DFT results

formula & space group & system & method & calculated E$_{g}$ [eV] \\
\hline
KNaS & Pnma & on the lattice of KCuS & SCAN+rVV10 & 2.10 \\
SrCO$_{3}$ & Imm2 & - & DSH & 8.81 \\